First-principles data

1. Co$_3$NiSi$_8$ in C2/m, no. 12, +1.5% biaxial strain in the (100) plane: GFN1-xTB (tight binding) strain-induced change in total energy 4.396 meV/atom, ⟨σ$_∥$⟩ (tension positive) 3.164 GPa
2. CoZnO$_2$ in P3m1, no. 156, +2.4% biaxial strain in the (0001) plane: rigid-ion Morse (force field) strain-induced change in total energy 5.868 meV/atom, ⟨σ$_∥$⟩ (tension positive) 2.870 GPa
3. Ba2SnTiO6 in P4/mmm, -0.5% uniaxial strain along [100]: DFT-PBEsol strain-induced change in total energy 0.298 meV/atom, σ (uniaxial, tension positive) -1.252 GPa
4. CuPt in P4/mmm, no. 123, +1.5% shear strain between [100] and [001]: EAM (force field) strain-induced change in total energy 0.799 meV/atom, σ$_{shear}$ 1.281 GPa
5. S in P3$_1$21, no. 152, +2.25% biaxial strain in the (0001) plane: PBE+D3 strain-induced change in total energy 1.626 meV/atom, ⟨σ$_∥$⟩ (tension positive) 0.330 GPa
6. CdAs$_2$O$_6$ in P$\bar{3}$1m, no. 162, +2% biaxial strain in the (0001) plane: PET-OMAD-S (machine-learned potential) strain-induced change in total energy 10.48 meV/atom, ⟨σ$_∥$⟩ (tension positive) 7.289 GPa
7. perovskite EuTiO$_3$ in Pm$\bar{3}$m, no. 221, +2% uniaxial strain along [110], other dimensions held: CHGNet 0.3.0 (machine-learned potential) strain-induced change in total energy 3.899 meV/atom, σ (uniaxial, tension positive) 4.935 GPa
8. Ir2Pd2GeSi in P3m1, +1.5% biaxial strain in the (10-10) plane, other dimensions held: MACE-MPA-0 (machine-learned potential) strain-induced change in total energy 6.312 meV/atom, ⟨σ$_∥$⟩ (tension positive) 4.292 GPa